First-principles data

crystal, symmetry, system, method, "charge-state +1 relaxation volume, Fermi level pinned to the valence band edge [Å³]", relaxation volume in charge state +1 with the Fermi level at the conduction band minimum [Å³], "linear strain dependence of the formation energy under in-plane biaxial tension on (001), defect charge +1, Fermi level pinned at the valence band edge [meV/%]", "rate of change of the formation energy with uniaxial-stress tensile strain along [110], q = +1, Fermi energy at the valence band edge, lowest value over orientations [meV/%]", "upper limit over orientations of the formation energy vs. tensile strain slope, uniaxial stress along [110], charge +1, Fermi energy at the valence band edge [meV/%]"
zinc-blende GaAs, F-43m, "As on Ga's site next to Se on As's site, in its lowest form at each charge", DFT-r2SCAN, 12.4, 30.1, -64, -77, 14